First-principles data

At the r2SCAN+rVV10 level, monoclinic Nb2Cu2Se3S (P21/m) shows a density ρ of 6.17 g/cm^3, a decomposition energy (negative if stable) of 127 meV atom⁻¹ and a cohesive energy of 4.81 eV/atom.